PBE predicts that the Ni(110) surface in Fm-3m (film 9.9 angstroms in thickness) has a net spin moment of 0.67 μB per atom.
WC gives a (110) film of MnGa (about 9 Å thick ({100} on the underlying cubic axes)) a net spin moment of 1.18 μB per atom.